{"formula": "Ta4WSe10", "case": "Bi substituting for Ta (site 4 of 4) in a sheet, 1 in 8", "xc": "PBEsol", "ΔE_sub [eV]": 3.3}
{"formula": "ordered BAl1.5In1.5Sb2As2", "sg": "#5", "xc": "PET-OMat-S (machine-learned potential)", "compression modulus [GPa]": 58}
{"formula": "Al5As4In2P3", "sg": "#160", "case": "Sn_P (next to 4 Al), 1/9 substitution", "xc": "HSE06", "calculated largest energy gap near the Fermi level [eV]": 1.164, "calculated energy separation between the highest filled and lowest empty states [eV]": 0.219, "total spin magnetic moment of the cell [μ_B]": 1, "largest atomic spin magnetic moment [μ_B]": 0.173}
{"formula": "Br6KNaTe", "sg": "#149", "case": "neutral Na_i, 27-atom supercell", "xc": "r2SCAN", "maximum host-atom displacement [Å]": 2.347}
{"formula": "Ba2CuZn", "sg": "R3m", "case": "(11-20) surface, 4.5 Å film", "xc": "r2SCAN", "surface energy γ [J m⁻²]": 0.5}
{"formula": "RuCu4Al2", "sg": "I4mm", "xc": "PBEsol", "volume [Å3/atom]": 13}
{"formula": "AsHf6Sb2", "case": "(10-10) film, slab thickness of about 13 Å, indexed in the ordered cell, Hf atoms nearest the surface replaced with Ti", "xc": "PBEsol", "work function φ [eV]": 4.0}
{"formula": "Sr3AgIn", "case": "(001) film, about 11 Å thick ({110} on the underlying tetragonal axes), with Ga for the outermost In", "xc": "HSE06", "remark": "doubtful", "density of states within about 0.2 eV of the Fermi energy [states/eV per atom]": 0.733}
{"formula": "In2Se6Ta3", "sg": "#5", "case": "neutral Vac_In, 33-atom supercell", "xc": "PBEsol", "average displacement of first-nearest-neighbor atoms away from the defect site [Å]": -0.055, "maximum host-atom displacement [Å]": 0.158}
{"formula": "Ca2I6Mn", "sg": "#162", "case": "sheet, 1 ML", "xc": "SOGGA", "valence band maximum below the vacuum level [eV]": 5.9}
{"formula": "fluorite-type PtAl2", "sg": "Fm-3m", "case": "As substituting for Pt, 1 in 16", "xc": "r2SCAN", "density of states within about 0.4 eV of the Fermi energy [states/eV per atom]": 0.349}
{"formula": "Pt2Si3", "sg": "#194", "case": "Re_Si (4-fold site), 1/18 substitution", "xc": "HSE06", "density of states within about 0.4 eV of the Fermi energy [states/eV per atom]": 0.243}
{"formula": "Al8Mo3", "sg": "#12", "case": "(100)-oriented surface, 4.5 Å slab", "xc": "LDA", "remark": "doubtful: it includes the strain energy of another functional's geometry", "surface energy γ [J m⁻²]": 2.3}
{"formula": "Rh4NiSi2", "sg": "R-3m", "xc": "r2SCAN+rVV10", "remark": "doubtful: a missing or small moment may come from starting with too little spin, or none", "density of states within about 0.2 eV of the Fermi energy [states/eV per atom]": 0.721}
{"formula": "monoclinic europium(II) iodide", "xc": "PBEsol", "calculated largest energy gap near the Fermi level [eV]": 0.841, "calculated energy separation between the highest filled and lowest empty states [eV]": 0.841}
{"formula": "Zr2NiZn3", "sg": "P63/mmc", "case": "(10-10) surface, 13.2 Å film", "xc": "PBEsol", "calculated VBM–CBM gap [eV]": 0.0}
{"formula": "BiBr5Sr4", "sg": "#12", "case": "neutral Vac_Br (site 2 of 3), 30-site supercell, all Δμ = 0 relative to the elemental phases", "xc": "r2SCAN", "formation energy E_f [eV]": 4.5}
{"formula": "Co5RuTa2", "sg": "#65", "xc": "SevenNet-l3i5 (machine-learned potential)", "ΔEf [eV atom⁻¹]": -0.2}
{"formula": "Co2Ir3W", "case": "(110) film, slab thickness of about 8 Å, indexed in the ordered cell, Co atoms nearest the surface replaced with Cu", "xc": "PBEsol", "density of states within about 0.2 eV of the Fermi energy [states/eV per atom]": 1.237, "electron spin polarization in an energy window around EF [%]": -15.26, "largest atomic spin magnetic moment [μ_B]": 0.965}
{"formula": "NiTi2W", "sg": "#123", "case": "(110)-oriented surface, 6.6 Å slab", "xc": "PBEsol", "density of states within about 0.2 eV of the Fermi energy [states/eV per atom]": 1.431}
{"formula": "Al4IrNiRu4", "sg": "#99", "case": "(110)-oriented surface, 8.3 Å slab", "xc": "r2SCAN", "mean nearest-neighbor separation [Å]": 2.508, "film thickness (nucleus to nucleus) [Å]": 6.430, "shortest interatomic contact [Å]": 2.368}
{"formula": "BaPdS2", "sg": "#63", "case": "(110)-oriented surface, 11.3 Å slab", "xc": "HSE06", "calculated direct band gap [eV]": 1.699}
{"formula": "Sb6Sc5Zr", "sg": "#12", "case": "(010)-oriented surface, 18.4 Å slab", "xc": "HSE06", "calculated VBM–CBM gap [eV]": 0.0}
{"formula": "Co2MgO8V2", "sg": "#12", "xc": "PBEsol+U", "largest atomic spin magnetic moment [μ_B]": 2.634}